DFT results

According to HSE06 on r²SCAN geometries, an O atom (bonded to 3 In and 1 Zn; 2.91 Å from the defect) at an O vacancy holding one H (charge +1; as H on metal; the missing O was bonded to 2 In and 1 Zn; nearest metals In at 2.1 Å, In at 2.1 Å, Zn at 2.7 Å, Zn at 3.6 Å and Zn at 3.6 Å) in InGaZnO₄ (amorphous, low density, 5.53 g/cm³) (remark: such values missed their lab check; a learned potential made the glass) has a ¹⁷O quadrupolar coupling constant C_Q of -1.91 MHz.

According to r²SCAN, gadolinium-doped tetragonal HfO₂ (space group P42/nmc) with Gd on 6.25% of its cation sites and compensating vacancies on 1.56% of its O sites (clamped to the polar phase's (001) plane at 0% biaxial strain, in its own lowest orientation, one quasi-random Hf30Gd2O63 cell) (remark: the same calculation in r2SCAN+rVV10 missed its lab check; the tetragonal cell is distorted, and is tetragonal only on average) has a mean static relative permittivity at constant strain of 28.3, a static κ normal to the film at fixed strain, in-plane fourfold axis of 30.6, a lowest principal static dielectric constant at constant strain of 20.0, a second-largest principal static permittivity at constant strain of 28.6 and a largest principal static dielectric constant at fixed strain of 36.3.

At the r²SCAN level, an O atom (bonded to 3 In; 3.67 Å from the defect) at interstitial H (charge -1; as a hydroxyl; nearest metals In at 2.5 Å, In at 2.5 Å, In at 2.6 Å, In at 2.8 Å and In at 2.8 Å) in In₂O₃ in the amorphous state (remark: not checked against measurements; a learned potential made the glass; it may ionize in a larger cell; metals trap two of the electrons, and in HSE06 such forms are almost never as stable as charge +1; includes a lasting rearrangement of the glass; without the cell's charged background, about 0.2 eV higher per unit of positive charge; with the core hole its sign may differ) shows an initial-state ΔBE(O 1s) vs. the O mean in the defect-free film of -0.55 eV and a defect-induced initial-state shift in the O 1s binding energy of the same atom of -0.01 eV.

According to DD-PBE0 on HSE06 geometries, a substitutional Ge dopant neighboring a native Si interstitial in silicon-I (charge -1, spin 1/2, about Cs symmetry, nucleus: Si with 3 Si at 2.29 to 2.47 Å and 1 Ge at 2.50 Å, part of the defect, 2.5 Å from the atom with the most spin) (remark: probably depends on the cell's size; sensitive to the k-mesh; the isotropic part lacks core polarization) has a ²⁹Si isotropic hyperfine coupling constant of -7.86 MHz and an A_dip(²⁹Si) (A∥ = A_iso + 2A_dip) of -13.2 MHz.

At the ωB97M-V//ωB97X-D3(BJ) level, cleavage of free Mo(NH₂)₄⁺ into Mo(NH₂)₃ and NH₂ with the charge remaining on Mo(NH₂)₃ (remark: not checked against measurements) shows a 0 K dissociation energy of 3.79 eV.

According to rev-vdW-DF2//r²SCAN+rVV10, the reaction O-H* + MoCl5 → O-MoCl4* + HCl on TiN(111) capped by 1 ML O in the next-layer N positions, with one in three O bearing H (0.93 nm² cell) (remark: r2SCAN+rVV10 missed its lab check on barriers; includes a rearrangement of the surface; the saddle may be that of another motion) has a transition-state energy relative to the adsorbed state of 0.77 eV.

At the transition-state theory on HSE06-D3(BJ)//r²SCAN+rVV10 level, the reaction [C2H2N3]* + Mo(CO)6 → [C2H2N3]Mo(CO)5* + CO at a full inhibitor layer of 1,2,4-triazole (bound by triazole + OH* → C2H2N3* + H2O; 3.4 per nm²), less one molecule per cell, on amorphous SiO₂ with 4.1 OH/nm² (1.45 nm² cell, gas at 10 Pa) (remark: not checked against measurements; from a constrained structure, not a true saddle; one patch of a glass that a learned potential made; the slab has a lower form; with estimated vibrations) shows a log10 of the net rate per site in s⁻¹ at 150 °C, ignoring competing reactions of -10.0, a log10 of the net rate per site in s⁻¹ at 250 °C, ignoring competing reactions of -8.2 and a log10 of the net rate per site in s⁻¹ at 350 °C, ignoring competing reactions of -6.9.

According to ωB97X-D3(BJ), gaseous NO3 (name: the neutral radical of the nitrato ligand) has a least positive Hirshfeld charge at a single O center of -0.13 e, a highest Hirshfeld charge on any O atom of -0.07 e, a N partial atomic charge (Hirshfeld) of 0.28 e, a lowest Hirshfeld spin population on a single O atom of 0.05, a highest oxygen atomic spin population (Hirshfeld) of 0.47 and a Hirshfeld N_α − N_β for the N atom of 0.01.

At the transition-state theory on r²SCAN+rVV10 level, the reaction Ru(EtCp)2 → C14H17Ru* + H* (by C-H scission; Ru(EtCp)2 = bis(ethylcyclopentadienyl)ruthenium) at a full inhibitor layer of acetylacetone (enol) (bound by Hacac → C5H7O2* + ½ H2; 2.7 per nm²) on clean tungsten (110) surface (1.48 nm² cell, gas at 10 Pa) (remark: not checked against measurements; an unconfirmed saddle; with estimated vibrations) shows an activation energy of the reaction from the adsorbed state, from the local Arrhenius slope at 250 °C of 1.66 eV, a log10 of the attempt frequency for reaction from the adsorbed state in s⁻¹ at 250 °C of 12.6, a log10 of the surface reaction rate constant relative to the adsorbed state, k in s⁻¹, T = 250 °C of -3.4, a lg(k_rev/s⁻¹), T = 250 °C of 7.0 and a log10 of the reactive uptake coefficient at 250 °C of -15.0.

According to r²SCAN+rVV10, the band of the antisymmetric N-H stretch of weakly hydrogen-bonded NH2 bonded to Al and Hf (one mode per cell) at the reacting site after the step N-H* + Hf(NMe2)4 → N-Hf(NMe2)3* + HNMe2 on AlN(10-10), with one NH2 on each top Al and one H on each top N (0.9 nm² cell) (remark: noisy force constants; the product may have lower forms) has a harmonic vibrational frequency of 3448 cm⁻¹ and a harmonic vibrational frequency upon H-to-D isotopic substitution of 2531 cm⁻¹.

At the r²SCAN level, La-substituted wurtzite GaN (16.7% cation-site substitution) ((0001) film at -1% biaxial strain, one quasi-random Ga40La8N48 cell) (remark: not checked against measurements) shows a piezoelectric coupling coefficient k_t^2 of 1.3 %.

At the rev-vdW-DF2 level, CCHCHO adsorbed on Ru(0001) (remark: this method missed its lab check) shows a formation energy referenced to gas-phase CH₄, H₂O and H₂ of 2.66 eV.

At the r²SCAN on r²SCAN+rVV10 geometries level, a C atom (bonded to H and 2 C; the highest in binding energy of 3 such; one of 3 alike) of gaseous triphenylbismuth (BiPh3) (isolated molecule) shows a net Bader charge of the carbon atom in the ground state of -0.12 e and a Bader charge of C with the core hole (hole charge included) of -1.25 e.

According to HISS, model 2 of the a-SiO₂/a-InGaZnO₄ interface with a nearby oxygen vacancy (0.5 Å into the amorphous SiO2 from interface 2) (remark: one site in one model; shallow levels aren't counted; includes a wider rearrangement of the stack) has a stable charge state q at E_F = E_V (amorphous InGaZnO₄) of 2 e and a stable charge state at the CBM of amorphous InGaZnO₄ of 0.00 e.

At the PBE0-D3(BJ)/SMD//B3LYP-D4 with no outer waters level, the aqueous conversion of [LaF2(H2O)6]⁺ (dodecahedral, singlet) to [LaF2(H2O)5]⁺ (capped trigonal prismatic, singlet) (balanced by liquid water) (remark: not checked against measurements) shows a standard Gibbs free energy change at 25 °C of -3.1 kJ mol⁻¹.

At the B2GP-PLYP-D3(BJ)//ωB97X-D3(BJ) level, the gas-phase dissociative ionization e⁻ + SiF(OEt) → Si(OEt)⁺ + F + 2 e⁻ (remark: not checked against measurements) shows a thermodynamic energy threshold E_thr at 0 K of 12.48 eV.